Q: What does r2SCAN meta-GGA give for Sc5NiIn2 (Pbam)?
A: The Bader volume averaged over Sc sites is 13.7 Å3, the Bader volume averaged over Ni sites is 30.6 Å3 and the Bader volume averaged over In sites is 36.4 Å3.

Task: estimate the r2SCAN meta-GGA result for Zr3NbRu2 (P4/mmm).
Answer: Bader volume averaged over Zr sites 14.3 Å3, Bader volume averaged over Nb sites 22.7 Å3 and Bader volume averaged over Ru sites 22.1 Å3

Task: estimate the r2SCAN meta-GGA result for LuAg(SO4)2 (P21/m).
Answer: Bader volume averaged over Ag sites 20.9 Å3, Bader volume averaged over Lu sites 11.7 Å3, Bader volume averaged over S sites 3.4 Å3 and Bader volume averaged over O sites 14.8 Å3

Task: estimate the r2SCAN meta-GGA result for LuY7O12 (I212121).
Answer: Bader volume averaged over Lu sites 12.5 Å3, Bader volume averaged over Y sites 12.9 Å3 and Bader volume averaged over O sites 16.1 Å3

Task: estimate the r2SCAN meta-GGA result for κ-Na2Si2O5.
Answer: Bader volume averaged over Na sites 8.9 Å3, Bader volume averaged over Si sites 2.8 Å3 and Bader volume averaged over O sites 18.3 Å3

Q: What does r2SCAN+rVV10 give for Li2S·5H2O (Cmcm)?
A: The Bader volume averaged over Li sites is 3.3 Å3, the Bader volume averaged over O sites is 17.2 Å3, the Bader volume averaged over H sites is 2.1 Å3 and the Bader volume averaged over S sites is 30.2 Å3.

Q: What does r2SCAN meta-GGA give for CaCoZnGa2 (P4/mmm)?
A: The Bader volume averaged over Ca sites is 14.9 Å3, the Bader volume averaged over Co sites is 15.2 Å3, the Bader volume averaged over Zn sites is 20.0 Å3 and the Bader volume averaged over Ga sites is 22.0 Å3.

Q: What does r2SCAN meta-GGA give for Ce4ON3 (Cmmm)?
A: The Bader volume averaged over Ce sites is 18.5 Å3, the Bader volume averaged over O sites is 12.9 Å3 and the Bader volume averaged over N sites is 14.5 Å3.

Q: What does r2SCAN+rVV10 give for ZrBi4 (I-42m)?
A: The Bader volume averaged over Zr sites is 16.6 Å3 and the Bader volume averaged over Bi sites is 33.5 Å3.

Q: What does r2SCAN meta-GGA give for Ba2Zn (Cmc21)?
A: The Bader volume averaged over Ba sites is 42.8 Å3 and the Bader volume averaged over Zn sites is 50.5 Å3.

Task: estimate the r2SCAN+U result for GaCrNbO6 (P42nm).
Answer: Bader volume averaged over Ga sites 7.0 Å3, Bader volume averaged over Cr sites 6.8 Å3, Bader volume averaged over Nb sites 8.8 Å3 and Bader volume averaged over O sites 11.8 Å3

Task: estimate the r2SCAN meta-GGA result for BaAuGa2 (Cmcm).
Answer: Bader volume averaged over Ba sites 28.3 Å3, Bader volume averaged over Au sites 26.5 Å3 and Bader volume averaged over Ga sites 22.2 Å3